Computed values

harmonic transition-state theory on r2SCAN+rVV10//rev-vdW-DF2 run on decomposition of surface-bound HCHO to surface-bound HCO and hydrogen adatom on Ir(100) (remark: the same calculation in rev-vdW-DF2 missed its lab check on barriers) finished: log10 of the forward rate constant in s⁻¹ (200 °C) = 13.0, log10 of the forward rate constant in s⁻¹ (300 °C) = 13.1, log10 of the forward rate constant in s⁻¹ (400 °C) = 13.1, log10 of the backward rate constant in s⁻¹ (300 °C, per site at unit coverages) = 5.5, log10 of the reaction probability per collision from the gas (300 °C) = 0.0
harmonic transition-state theory on optB88-vdW//rev-vdW-DF2 run on reaction Zr(CH3O)(MeCp)2(CH3)* + H* → Zr(CH3O)(MeCp)(CH3)* + MeCpH* on Al-terminated D023-ZrAl3(110), MeCpH: 1-methylcyclopentadiene (remark: the same calculation in rev-vdW-DF2 missed its lab check on barriers; the path may rise further; only an estimate, as no saddle converged) finished: log10 of the forward rate constant in s⁻¹ (200 °C, per site at unit coverages) = -3.2, log10 of the forward rate constant in s⁻¹ (300 °C, per site at unit coverages) = -0.3, log10 of the forward rate constant in s⁻¹ (400 °C, per site at unit coverages) = 1.7, log10 of the backward rate constant in s⁻¹ (300 °C, per site at unit coverages) = -2.1
harmonic transition-state theory on rev-vdW-DF2 run on the reaction Sc(Me-amd)(Cp)* → Sc(Me-amd)* + (Cp)* on Sc/Si-terminated ScSi(010) (axes c < a < b), Me-amd: N,N'-dimethylacetamidinate (remark: this method missed its lab check on barriers) finished: log10 of the forward rate constant in s⁻¹ (200 °C) = -4.7, log10 of the forward rate constant in s⁻¹ (300 °C) = -1.6, log10 of the forward rate constant in s⁻¹ (400 °C) = 0.6, log10 of the backward rate constant in s⁻¹ (300 °C, per site at unit coverages) = 8.8
harmonic transition-state theory on r2SCAN+rVV10//rev-vdW-DF2 run on decomposition of surface-bound CHCHCCH(O)CH2CH2CC to surface-bound CHCHCCH(O)CH2CHCC and hydrogen adatom on Rh(100) (remark: the same calculation in rev-vdW-DF2 missed its lab check on barriers) finished: log10 of the forward rate constant in s⁻¹ (200 °C) = 2.7, log10 of the forward rate constant in s⁻¹ (300 °C) = 4.6, log10 of the forward rate constant in s⁻¹ (400 °C) = 5.9, log10 of the backward rate constant in s⁻¹ (300 °C, per site at unit coverages) = 7.3
harmonic transition-state theory on r2SCAN+rVV10//rev-vdW-DF2 run on reaction Ti(CH3CH(CH2)O)(CH3CH(CH3)O)3* → Ti(CH3CH(CH3)O)3* + CH3CH(CH2)O* on Si/Ti-terminated C54-TiSi2(131) (axes a < b < c) (remark: the same calculation in rev-vdW-DF2 missed its lab check on barriers; the saddle has no imaginary mode on a rigid slab) finished: log10 of the forward rate constant in s⁻¹ (200 °C) = 10.7, log10 of the forward rate constant in s⁻¹ (300 °C) = 11.0, log10 of the forward rate constant in s⁻¹ (400 °C) = 11.2, log10 of the backward rate constant in s⁻¹ (300 °C, per site at unit coverages) = -2.9
harmonic transition-state theory on rev-vdW-DF2 run on Langmuir–Hinshelwood step Al(CH3)2* + WBr5* → Al(CH3)2Br* + WBr4* on W(110) (remark: this method missed its lab check on barriers; the saddle is mainly another motion than the bond's breaking; a reactant or product has no intact minimum; further bonds break past the saddle) finished: log10 of the forward rate constant in s⁻¹ (200 °C, per site at unit coverages) = 10.7, log10 of the forward rate constant in s⁻¹ (300 °C, per site at unit coverages) = 10.9, log10 of the forward rate constant in s⁻¹ (400 °C, per site at unit coverages) = 11.1
harmonic transition-state theory on RPBE//rev-vdW-DF2 run on reaction Mo(CH2CHCH2)Cp(CO)2* + O* → Mo(CH2CHCH2)Cp(CO)* + CO2* on Mo(321) precovered with 10.8 O per nm², surface cell area 1.67 nm² (remark: an adsorbed state may be short-lived; it may split as it lands; the barrier may be far too high, as the path may not begin at the reactant's lowest pose; the layer rearranges into a higher form than its reference, and a lower one may exist; only an estimate, as no saddle converged; may be too fast, as any rise to the separated fragments isn't counted) finished: log10 of the forward rate constant in s⁻¹ (200 °C, per site at unit coverages) = -21.9, log10 of the forward rate constant in s⁻¹ (300 °C, per site at unit coverages) = -16.0, log10 of the forward rate constant in s⁻¹ (400 °C, per site at unit coverages) = -11.9
harmonic transition-state theory on r2SCAN+rVV10//rev-vdW-DF2 run on N2H4(ads) → 2 NH2(ads) on Ru(0001) with 5.9 preadsorbed O atoms per nm², surface cell area 1.02 nm² (remark: the same calculation in rev-vdW-DF2 missed its lab check on clean surfaces' barriers) finished: log10 of the forward rate constant in s⁻¹ (200 °C) = 8.5, log10 of the forward rate constant in s⁻¹ (300 °C) = 9.3, log10 of the forward rate constant in s⁻¹ (400 °C) = 9.9, log10 of the backward rate constant in s⁻¹ (300 °C, per site at unit coverages) = -0.5
harmonic transition-state theory on rev-vdW-DF2 run on HCl* + O* → OH* + Cl* step on the Si/Ti-terminated (0001) facet of Ti5Si3 (remark: this method missed its lab check on barriers; the program warned about an electronic state; an adsorbed atom has sunk below the surface) finished: log10 of the forward rate constant in s⁻¹ (200 °C, per site at unit coverages) = 9.1, log10 of the forward rate constant in s⁻¹ (300 °C, per site at unit coverages) = 9.6, log10 of the forward rate constant in s⁻¹ (400 °C, per site at unit coverages) = 10.0
harmonic transition-state theory on RPBE//rev-vdW-DF2 run on reaction NiCp(NO)* → Ni(NO)* + (Cp)* on Ni-terminated δ-Ni2Si(100) (axes b < a < c) precovered with 4.8 I per nm², surface cell area 1.05 nm² (remark: the saddle has no imaginary mode on a rigid slab; may be too fast, as any rise to the separated fragments isn't counted; the reactant is unbound in this method, so this means little) finished: log10 of the forward rate constant in s⁻¹ (200 °C) = 2.1, log10 of the forward rate constant in s⁻¹ (300 °C) = 3.9, log10 of the forward rate constant in s⁻¹ (400 °C) = 5.2
harmonic transition-state theory on RPBE//rev-vdW-DF2 run on SiI-elimination step cyclo[CH(SiI)CHCHCHCH]* → (Cp)* + SiI* on a Mo/Si-terminated tetragonal MoSi2(110) slab (remark: the saddle has no imaginary mode on a rigid slab; the barrier may be too low, as DFT didn't follow the whole path; a much lower path may exist) finished: log10 of the forward rate constant in s⁻¹ (200 °C) = 6.0, log10 of the forward rate constant in s⁻¹ (300 °C) = 7.5, log10 of the forward rate constant in s⁻¹ (400 °C) = 8.5, log10 of the backward rate constant in s⁻¹ (300 °C, per site at unit coverages) = 8.4
harmonic transition-state theory on optB88-vdW//rev-vdW-DF2 run on the reaction RuCl2(CO)* → RuCl(CO)* + Cl* on Al/Ru-terminated RuAl(110) (remark: the same calculation in rev-vdW-DF2 missed its lab check on barriers) finished: log10 of the forward rate constant in s⁻¹ (200 °C) = 10.7, log10 of the forward rate constant in s⁻¹ (300 °C) = 11.0, log10 of the forward rate constant in s⁻¹ (400 °C) = 11.2, log10 of the backward rate constant in s⁻¹ (300 °C, per site at unit coverages) = 9.4